{"compound": "ZnPd(NH3)4(C2O4)2·4H2O", "space_group": "I222", "method": "r2SCAN+rVV10", "nearest-neighbour H–O distance [angstrom]": 0.98, "nearest-neighbour N–H distance [angstrom]": 1.02, "nearest-neighbour C–O distance [angstrom]": 1.24, "nearest-neighbour Zn–O distance [angstrom]": 2.03, "nearest-neighbour N–Pd distance [angstrom]": 2.05}
{"compound": "MgAg2ZnIn", "space_group": "P3m1", "method": "r²SCAN", "nearest-neighbour Ag–In distance [angstrom]": 2.67, "nearest-neighbour Mg–Ag distance [angstrom]": 2.69, "nearest-neighbour Ag–Zn distance [angstrom]": 2.72}
{"compound": "Ti2CoIn", "space_group": "C2/m", "method": "r²SCAN", "nearest-neighbour Ti–Co distance [angstrom]": 2.39, "nearest-neighbour Co–In distance [angstrom]": 2.67}
{"compound": "Ba2CuWO6", "space_group": "C2/m", "method": "r²SCAN", "nearest-neighbour W–O distance [angstrom]": 1.91, "nearest-neighbour Cu–O distance [angstrom]": 1.95, "nearest-neighbour Ba–O distance [angstrom]": 2.70}
{"compound": "MgCu4Au", "space_group": "F-43m", "method": "r²SCAN", "shortest Cu–Cu bond length [angstrom]": 2.43, "nearest-neighbour Cu–Au distance [angstrom]": 2.85, "nearest-neighbour Mg–Cu distance [angstrom]": 2.85}
{"compound": "KNaAmF6", "space_group": "P-1", "method": "r²SCAN", "nearest-neighbour Am–F distance [angstrom]": 2.19, "nearest-neighbour Na–F distance [angstrom]": 2.22, "nearest-neighbour K–F distance [angstrom]": 2.63}
{"compound": "FeB-type hafnium monoboride", "method": "r²SCAN", "shortest B–B bond length [angstrom]": 1.90, "nearest-neighbour Hf–B distance [angstrom]": 2.50}
{"compound": "Y4InGa12", "space_group": "Im-3m", "method": "r²SCAN", "shortest Ga–Ga bond length [angstrom]": 2.69, "nearest-neighbour In–Ga distance [angstrom]": 2.81, "nearest-neighbour Y–Ga distance [angstrom]": 3.09}
{"compound": "CaPu4O12", "space_group": "C2/m", "method": "r²SCAN", "nearest-neighbour Pu–O distance [angstrom]": 1.83, "nearest-neighbour Ca–O distance [angstrom]": 2.43}
{"compound": "Tl4CePu3Se8", "space_group": "R-3m", "method": "r2SCAN+rVV10", "nearest-neighbour Pu–Se distance [angstrom]": 2.93, "nearest-neighbour Ce–Se distance [angstrom]": 2.96, "nearest-neighbour Tl–Se distance [angstrom]": 3.29}
{"compound": "Gd2AsIBr", "space_group": "P3m1", "method": "r2SCAN+rVV10", "nearest-neighbour Gd–As distance [angstrom]": 2.86, "nearest-neighbour Gd–Br distance [angstrom]": 2.97, "nearest-neighbour Gd–I distance [angstrom]": 3.14}
{"compound": "SrRuAl11", "space_group": "C2/m", "method": "r²SCAN", "nearest-neighbour Ru–Al distance [angstrom]": 2.61, "shortest Al–Al bond length [angstrom]": 2.62, "nearest-neighbour Sr–Al distance [angstrom]": 3.28}
{"compound": "YbFe6Ga6", "space_group": "Immm", "method": "r²SCAN", "shortest Fe–Fe bond length [angstrom]": 2.49, "nearest-neighbour Fe–Ga distance [angstrom]": 2.54, "nearest-neighbour Yb–Ga distance [angstrom]": 2.81}
{"compound": "NiAu3Zn", "space_group": "Cmcm", "method": "r²SCAN", "nearest-neighbour Au–Zn distance [angstrom]": 2.66, "nearest-neighbour Ni–Au distance [angstrom]": 2.67}
{"compound": "Ba2InCmTe5", "space_group": "Cmc21", "method": "r2SCAN+rVV10", "nearest-neighbour In–Te distance [angstrom]": 2.73, "Cm–Te nearest-neighbor distance [angstrom]": 3.04, "nearest-neighbour Ba–Te distance [angstrom]": 3.47}
{"compound": "Mg8RuAg2", "space_group": "Immm", "method": "r²SCAN", "nearest-neighbour Mg–Ag distance [angstrom]": 2.79, "nearest-neighbour Mg–Ru distance [angstrom]": 2.79, "shortest Mg–Mg bond length [angstrom]": 2.84}
{"compound": "ordered Cs0.5Rb0.5Cl3", "space_group": "P2/m", "method": "r2SCAN+rVV10", "shortest Cl–Cl bond length [angstrom]": 2.29, "nearest-neighbour Cs–Cl distance [angstrom]": 3.35, "nearest-neighbour Rb–Cl distance [angstrom]": 3.35}
{"compound": "Tm2H2BrCl3", "space_group": "P3m1", "method": "r2SCAN+rVV10", "nearest-neighbour Tm–H distance [angstrom]": 2.12, "nearest-neighbour Tm–Cl distance [angstrom]": 2.73, "nearest-neighbour H–Br distance [angstrom]": 2.84}
{"compound": "Sc6PtGe2Se3", "space_group": "C2/m", "method": "r²SCAN", "nearest-neighbour Sc–Ge distance [angstrom]": 2.70, "nearest-neighbour Sc–Pt distance [angstrom]": 2.70, "nearest-neighbour Sc–Se distance [angstrom]": 2.77}
{"compound": "Ca2Pd3CuGa4", "space_group": "P-4m2", "method": "r²SCAN", "nearest-neighbour Cu–Ga distance [angstrom]": 2.47, "nearest-neighbour Pd–Ga distance [angstrom]": 2.47, "nearest-neighbour Ca–Pd distance [angstrom]": 3.25}
{"compound": "V5Ga4", "space_group": "I4/mmm", "method": "r²SCAN", "shortest V–V bond length [angstrom]": 2.55, "nearest-neighbour V–Ga distance [angstrom]": 2.58}
{"compound": "Rb4NaHg3F12", "space_group": "Im-3m", "method": "r²SCAN", "nearest-neighbour Hg–F distance [angstrom]": 2.18, "nearest-neighbour Na–F distance [angstrom]": 2.29, "nearest-neighbour Rb–F distance [angstrom]": 3.16}
{"compound": "La2Mg4FePt", "space_group": "Amm2", "method": "r²SCAN", "nearest-neighbour Mg–Fe distance [angstrom]": 2.81, "nearest-neighbour Mg–Pt distance [angstrom]": 2.81, "nearest-neighbour La–Fe distance [angstrom]": 2.86, "nearest-neighbour La–Pt distance [angstrom]": 2.96}
{"compound": "Ti2MnCu", "space_group": "P4/mmm", "method": "r²SCAN", "nearest-neighbour Ti–Mn distance [angstrom]": 2.55, "nearest-neighbour Ti–Cu distance [angstrom]": 2.66}